Q: What does r²SCAN+rVV10 give for BaCeCuSe₃ [Cmcm]?
A: The m_e* (DOS) is 0.72 m0, the conduction band effective density of states N_c at 300 K is 1.5e+19 cm⁻³, the separation between the lowest conduction band and the next one of the same spin is 0.35 eV, the m_h* (DOS) is 31 m0, the 300 K effective density of valence-band states N_V is 4.3e+21 cm⁻³ and the splitting between the top valence band and the next same-spin band is 0.00 eV.

Q: What does DFT-r2SCAN give for CoCrMgS₄ [Imma]?
A: The m_e* (DOS) is 1.6 m0, the conduction band effective density of states N_c at 300 K is 5.3e+19 cm⁻³, the separation between the lowest conduction band and the next one of the same spin is 0.00 eV, the valence-band hole effective mass is 4.4 m0, the m_h* (DOS) is 7.1 m0 and the 300 K effective density of valence-band states N_V is 4.7e+20 cm⁻³.

Q: What does DFT-r2SCAN give for Be₂F₆Zn [C2/c]?
A: The m_e* (DOS) is 0.70 m0, the conduction band effective density of states N_c at 300 K is 1.5e+19 cm⁻³, the energy difference between the first and second conduction bands is 2.77 eV, the valence-band hole effective mass is 6.2 m0, the m_h* (DOS) is 11 m0 and the 300 K effective density of valence-band states N_V is 9.2e+20 cm⁻³.

Q: What does DFT-r2SCAN give for sodium metaantimonate [Fd-3m]?
A: The m_e* (DOS) is 0.31 m0, the conduction band effective density of states N_c at 300 K is 4.3e+18 cm⁻³, the energy difference between the first and second conduction bands is 2.47 eV, the valence-band hole effective mass is 3.8 m0, the m_h* (DOS) is 14 m0 and the 300 K effective density of valence-band states N_V is 1.3e+21 cm⁻³.

Task: estimate the r²SCAN+rVV10 result for Ac₂PaRbS₆ [R3].
Answer: m_e* (DOS) 31 m0, conduction band effective density of states N_c at 300 K 4.3e+21 cm⁻³, energy difference between the first and second conduction bands 0.18 eV, valence-band hole effective mass 4.0 m0, m_h* (DOS) 3.4 m0 and 300 K effective density of valence-band states N_V 1.6e+20 cm⁻³

Q: What does DFT-r2SCAN give for HfO₆Ti₂ [C2/m]?
A: The m_e* (DOS) is 2.0 m0, the conduction band effective density of states N_c at 300 K is 6.9e+19 cm⁻³, the energy difference between the first and second conduction bands is 0.31 eV, the valence-band hole effective mass is 1.6 m0, the m_h* (DOS) is 2.0 m0 and the 300 K effective density of valence-band states N_V is 6.8e+19 cm⁻³.

Q: What does DFT-r2SCAN give for Be₂F₈LiNa₃ [P2₁/c]?
A: The m_e* (DOS) is 0.63 m0, the conduction band effective density of states N_c at 300 K is 1.3e+19 cm⁻³, the energy difference between the first and second conduction bands is 1.28 eV, the m_h* (DOS) is 34 m0, the 300 K effective density of valence-band states N_V is 4.9e+21 cm⁻³ and the E(VB) − E(VB−1) is 0.00 eV.

Task: estimate the DFT-r2SCAN result for AlGeO₆Pa [P-31c].
Answer: m_e* (DOS) 24 m0, conduction band effective density of states N_c at 300 K 3e+21 cm⁻³, energy difference between the first and second conduction bands 0.00 eV, valence-band hole effective mass 1.9 m0, m_h* (DOS) 7.3 m0 and 300 K effective density of valence-band states N_V 4.9e+20 cm⁻³

Task: estimate the DFT-r2SCAN result for Mg15ZnO16 [P4/mmm].
Answer: m_e* (DOS) 0.37 m0, conduction band effective density of states N_c at 300 K 5.7e+18 cm⁻³, energy difference between the first and second conduction bands 2.53 eV, valence-band hole effective mass 3.0 m0, m_h* (DOS) 4.5 m0 and 300 K effective density of valence-band states N_V 2.4e+20 cm⁻³

Task: estimate the r²SCAN+rVV10 result for tin(II) fluoride [Cc].
Answer: m_e* (DOS) 0.81 m0, conduction band effective density of states N_c at 300 K 1.8e+19 cm⁻³, energy difference between the first and second conduction bands 0.69 eV, valence-band hole effective mass 1.3 m0, m_h* (DOS) 2.4 m0 and 300 K effective density of valence-band states N_V 9.4e+19 cm⁻³

Q: What does r²SCAN+U give for FeO₆PuRa₂ [Fm-3m]?
A: The m_e* (DOS) is 23 m0, the conduction band effective density of states N_c at 300 K is 2.7e+21 cm⁻³, the separation between the lowest conduction band and the next one of the same spin is 0.29 eV, the energy separation to the opposite-spin conduction band minimum is 0.59 eV, the valence-band hole effective mass is 4.7 m0 and the m_h* (DOS) is 5.0 m0.

Task: estimate the r²SCAN+rVV10 result for C₇H₃Li₂NO₄ [C2/c].
Answer: m_e* (DOS) 9.0 m0, conduction band effective density of states N_c at 300 K 6.8e+20 cm⁻³, energy difference between the first and second conduction bands 0.00 eV, valence-band hole effective mass 34 m0, m_h* (DOS) 19 m0 and 300 K effective density of valence-band states N_V 2.1e+21 cm⁻³

Task: estimate the r²SCAN+rVV10 result for KPHSe3 [C2/m].
Answer: m_e* (DOS) 0.42 m0, conduction band effective density of states N_c at 300 K 6.8e+18 cm⁻³, energy difference between the first and second conduction bands 0.11 eV, valence-band hole effective mass 0.84 m0, m_h* (DOS) 1.1 m0 and 300 K effective density of valence-band states N_V 3e+19 cm⁻³

Task: estimate the DFT-r2SCAN result for Ag₅Cl₈Na₃ [R-3m].
Answer: m_e* (DOS) 0.34 m0, conduction band effective density of states N_c at 300 K 4.9e+18 cm⁻³, energy difference between the first and second conduction bands 1.41 eV, valence-band hole effective mass 0.86 m0, m_h* (DOS) 3.3 m0 and 300 K effective density of valence-band states N_V 1.5e+20 cm⁻³

Task: estimate the r²SCAN+rVV10 result for scandium sesquisulfide [P-3m1].
Answer: m_e* (DOS) 2.2 m0, conduction band effective density of states N_c at 300 K 8e+19 cm⁻³, energy difference between the first and second conduction bands 1.09 eV, valence-band hole effective mass 0.95 m0, m_h* (DOS) 3.1 m0 and 300 K effective density of valence-band states N_V 1.4e+20 cm⁻³

Task: estimate the r²SCAN+U result for CrMgO₇P₂ [P-1].
Answer: m_e* (DOS) 5.8 m0, conduction band effective density of states N_c at 300 K 3.5e+20 cm⁻³, separation between the lowest conduction band and the next one of the same spin 0.23 eV, energy separation to the opposite-spin conduction band minimum 1.25 eV, valence-band hole effective mass 14 m0 and m_h* (DOS) 14 m0

Q: What does DFT-r2SCAN give for Cd₂F₂O₃Se [Pnma]?
A: The m_e* (DOS) is 1.4 m0, the conduction band effective density of states N_c at 300 K is 4.1e+19 cm⁻³, the energy difference between the first and second conduction bands is 0.33 eV, the valence-band hole effective mass is 4.9 m0, the m_h* (DOS) is 9.0 m0 and the 300 K effective density of valence-band states N_V is 6.8e+20 cm⁻³.

Q: What does DFT-r2SCAN give for LaO₉V₃ [P2₁/m]?
A: The m_e* (DOS) is 4.8 m0, the conduction band effective density of states N_c at 300 K is 2.6e+20 cm⁻³, the energy difference between the first and second conduction bands is 0.05 eV, the valence-band hole effective mass is 6.9 m0, the m_h* (DOS) is 11 m0 and the 300 K effective density of valence-band states N_V is 9.3e+20 cm⁻³.

Task: estimate the r²SCAN+rVV10 result for CdCs₂S₄Zn₂ [C2/m].
Answer: m_e* (DOS) 0.27 m0, conduction band effective density of states N_c at 300 K 3.6e+18 cm⁻³, energy difference between the first and second conduction bands 0.60 eV, valence-band hole effective mass 1.1 m0, m_h* (DOS) 3.1 m0 and 300 K effective density of valence-band states N_V 1.4e+20 cm⁻³

Q: What does DFT-r2SCAN give for Ag₂CdF₈Zn [P-1]?
A: The m_e* (DOS) is 6.8 m0, the conduction band effective density of states N_c at 300 K is 4.5e+20 cm⁻³, the separation between the lowest conduction band and the next one of the same spin is 0.08 eV, the valence-band hole effective mass is 5.0 m0, the m_h* (DOS) is 9.9 m0 and the 300 K effective density of valence-band states N_V is 7.8e+20 cm⁻³.

Task: estimate the r²SCAN+rVV10 result for MnPRbS₄ [I4/mcm].
Answer: m_e* (DOS) 1.7 m0, conduction band effective density of states N_c at 300 K 5.4e+19 cm⁻³, separation between the lowest conduction band and the next one of the same spin 0.02 eV, valence-band hole effective mass 9.7 m0, m_h* (DOS) 11 m0 and 300 K effective density of valence-band states N_V 9.4e+20 cm⁻³

Task: estimate the r²SCAN+rVV10 result for C7H5I2O2Re [C2/m].
Answer: m_e* (DOS) 6.1 m0, conduction band effective density of states N_c at 300 K 3.8e+20 cm⁻³, energy difference between the first and second conduction bands 0.02 eV, valence-band hole effective mass 4.7 m0, m_h* (DOS) 5.5 m0 and 300 K effective density of valence-band states N_V 3.3e+20 cm⁻³

Q: What does r²SCAN+rVV10 give for C₂₆H₁₂N₄S₂ [P-1]?
A: The m_e* (DOS) is 3.8 m0, the conduction band effective density of states N_c at 300 K is 1.9e+20 cm⁻³, the energy difference between the first and second conduction bands is 2.23 eV, the valence-band hole effective mass is 3.5 m0, the m_h* (DOS) is 4.6 m0 and the 300 K effective density of valence-band states N_V is 2.5e+20 cm⁻³.

Q: What does DFT-r2SCAN give for Cd₄O₅Pb [I4/m]?
A: The m_e* (DOS) is 2.5 m0, the conduction band effective density of states N_c at 300 K is 9.7e+19 cm⁻³, the energy difference between the first and second conduction bands is 2.24 eV, the valence-band hole effective mass is 0.59 m0, the m_h* (DOS) is 2.9 m0 and the 300 K effective density of valence-band states N_V is 1.2e+20 cm⁻³.

Task: estimate the r²SCAN+rVV10 result for HgMgTe₂ [P3m1].
Answer: m_e* (DOS) 0.88 m0, conduction band effective density of states N_c at 300 K 2.1e+19 cm⁻³, energy difference between the first and second conduction bands 2.27 eV, valence-band hole effective mass 1.3 m0, m_h* (DOS) 3.7 m0 and 300 K effective density of valence-band states N_V 1.8e+20 cm⁻³

Q: What does r²SCAN+U give for F₅O₇V₄ [P1]?
A: The m_e* (DOS) is 5.0 m0, the conduction band effective density of states N_c at 300 K is 2.8e+20 cm⁻³, the separation between the lowest conduction band and the next one of the same spin is 0.00 eV, the valence-band hole effective mass is 7.1 m0, the m_h* (DOS) is 12 m0 and the 300 K effective density of valence-band states N_V is 1.1e+21 cm⁻³.

Q: What does DFT-r2SCAN give for fischesserite (Ag₃AuSe₂)?
A: The m_e* (DOS) is 0.19 m0, the conduction band effective density of states N_c at 300 K is 2e+18 cm⁻³, the energy difference between the first and second conduction bands is 0.41 eV, the valence-band hole effective mass is 0.97 m0, the m_h* (DOS) is 2.8 m0 and the 300 K effective density of valence-band states N_V is 1.2e+20 cm⁻³.

Task: estimate the DFT-r2SCAN result for Ba3Al2N4 [Pnna].
Answer: m_e* (DOS) 0.61 m0, conduction band effective density of states N_c at 300 K 1.2e+19 cm⁻³, energy difference between the first and second conduction bands 0.39 eV, valence-band hole effective mass 1.8 m0, m_h* (DOS) 4.3 m0 and 300 K effective density of valence-band states N_V 2.3e+20 cm⁻³

Task: estimate the r²SCAN+U result for MgMnO₅P [Cc].
Answer: m_e* (DOS) 3.9 m0, conduction band effective density of states N_c at 300 K 1.9e+20 cm⁻³, separation between the lowest conduction band and the next one of the same spin 1.19 eV, valence-band hole effective mass 3.5 m0, m_h* (DOS) 10 m0 and 300 K effective density of valence-band states N_V 8.1e+20 cm⁻³

Task: estimate the DFT-r2SCAN result for Rb2MnSc2S6 [C2/m].
Answer: m_e* (DOS) 4.8 m0, conduction band effective density of states N_c at 300 K 2.7e+20 cm⁻³, separation between the lowest conduction band and the next one of the same spin 0.00 eV, energy separation to the opposite-spin conduction band minimum 0.59 eV, valence-band hole effective mass 0.80 m0 and m_h* (DOS) 1.1 m0

Task: estimate the DFT-r2SCAN result for Hg₂O₆PbU [R-3].
Answer: m_e* (DOS) 21 m0, conduction band effective density of states N_c at 300 K 2.5e+21 cm⁻³, energy difference between the first and second conduction bands 0.12 eV, valence-band hole effective mass 2.1 m0, m_h* (DOS) 5.1 m0 and 300 K effective density of valence-band states N_V 2.9e+20 cm⁻³

Task: estimate the DFT-r2SCAN result for Cs2KTl3F6 [C2/m].
Answer: m_e* (DOS) 2.3 m0, conduction band effective density of states N_c at 300 K 8.7e+19 cm⁻³, energy difference between the first and second conduction bands 0.64 eV, valence-band hole effective mass 5.2 m0, m_h* (DOS) 9.6 m0 and 300 K effective density of valence-band states N_V 7.4e+20 cm⁻³